Task: estimate the r2SCAN result for Ba14SrPd [Amm2, No. 38].
Answer: formation energy per atom -0.04 eV atom⁻¹